Computed values

DFT-PBEsol predicts that BaHf₂O₅ in C2/m (in the unit cell of BaTi₂O₅) has a theoretical bandgap of 3.3 eV.

r2SCANh gives Ti2Pt2AlP in R3m a theoretical bandgap of 1.4 eV.

PBE0@PBE predicts that tetragonal strontium zirconium oxide (-3% strain along [110], no Poisson relaxation) has a theoretical bandgap of 6.3 eV.

DFT-r2SCAN predicts that TiSiC2 in P-4m2 has a theoretical bandgap of 0.8 eV.

DFT-HSE06 gives Ge₂BiSbTe₅ in P1 (ordering with P1 symmetry, 33% of pairs unlike) (remark: doubtful: the k-points may have missed a band edge, or a crossing of bands) a theoretical bandgap of 0.4 eV.

HSE06@PBE gives a nanosheet of W₂SnS₅Se a theoretical bandgap of 0.8 eV.

revTPSS predicts that NbV₂In in Ama2 (-1.5% (001) biaxial strain) has a theoretical bandgap of 0.0 eV.

HSE06@PBE predicts that Li₂TaNbO₆ in P4/m has a theoretical bandgap of 3.9 eV.

AM05 gives HfTi7Si7Ge in Pm (+4.5% biaxial strain in the (001) plane, other dimensions held) a theoretical bandgap of 0.0 eV.

revPBE gives Pd5Co3Ni2 in Cmmm (on the lattice of Fe5Co3Ni2) a theoretical bandgap of 0.0 eV.

DFT (LDA) predicts that ScBi2AlO6 in R3 has a theoretical bandgap of 2.9 eV.

GW (G0W0@LDA) gives titanium(IV) oxide (TiO₂) in P4₂/mnm (in the unit cell of SnO₂) a theoretical bandgap of 2.5 eV. Experiment gives unstrained TiO2 (rutile, P42/mnm) a band gap of 3.0 eV.

DFT-r2SCAN predicts that InY₃Al₂N₆ in P3m1 has a theoretical bandgap of 1.7 eV.

B3LYP predicts that ordered InTe₀.₅Se₀.₅ in R3m has a theoretical bandgap of 0.9 eV.

DFT-r2SCAN predicts that KLaTi₂O₆ in Pmm2 (+2.4% strain applied along the [001] axis) has a theoretical bandgap of 2.6 eV.

DFT-HSE06 gives a nanosheet of Cr₂I₂ClBr₃ (-0.5% equibiaxial in-plane strain) a theoretical bandgap of 2.6 eV.

HSE06@PBE gives Cd₆STe₅ in Cm a theoretical bandgap of 1.1 eV.

DFT (LDA) predicts that calcite-type iron(III) borate in R-3c has a theoretical bandgap of 0.5 eV.

DFT-PBEsol gives a nanosheet of MoReSe₄ (+0.5% equibiaxial in-plane strain) a theoretical bandgap of 0.0 eV.

DFT-r2SCAN predicts that YLuAl₂O₆ in P-3m1 (under 20 GPa) has a theoretical bandgap of 4.7 eV.

DFT-PBEsol gives IrNiAs in P4/nmm a theoretical bandgap of 0.0 eV.

DFT-r2SCAN gives HfZrTi2N4 in Cmmm (+4.5% biaxial strain in the (001) plane, other dimensions held) a theoretical bandgap of 0.0 eV.

DFT-PBE gives HfNb₂CN₂ in C2/m a theoretical bandgap of 0.0 eV.

DFT-PBEsol gives cesium hexafluorobromate(V) (CsBrF₆) in R-3 a theoretical bandgap of 4.1 eV.